| formula | symmetry | case | functional | remark | result |
|---|---|---|---|---|---|
| Pd₇Ir | Fm-3m | point defect V_Pd⁰ (next to 2 Ir and 10 Pd), iridium-rich, 32 atoms/cell | PBEsol | - | energy of formation 1.61 eV |
| ordered Ta₀.₂₅Nb₀.₇₅P | Cm | point defect V_Nb⁰ (site 1 of 3), 24-atom simulation cell, with respect to the elemental phases | optB88-vdW | doubtful: it includes the strain energy of another functional's geometry | energy of formation 4.15 eV |
| Li₄Ge₂S₅O | Cm | - | HSE06 | - | volume 18.1 Å³/atom |
| AlSeAt | C2/m | Br substituting for Se, 1 in 12 | HSE06+D3(BJ) | - | calculated width of the largest electronic gap close to EF 1.707 eV; calculated E_LUMO − E_HOMO 0.000 eV |
| Zr₄SiC₂P | P-6m2 | (11-20) surface, 6.7 Å thick layer | HSE06 | - | E_vac − EF 3.02 eV |
| BiSc₂SbTe₆ | Pm | - | HSE06 | - | calculated lowest direct band-gap energy E_dir 1.187 eV |
| CuCo₄ | R-3m | - | MEAM (force field) | - | K0 194 GPa |
| Y4S3O4 | Amm2 | neutral Y vacancy (site 2 of 3), 33-atom cell | PBEsol | - | total magnetic moment per cell 1 Bohr magnetons; maximum spin magnetic moment on a single atom 0.149 Bohr magnetons |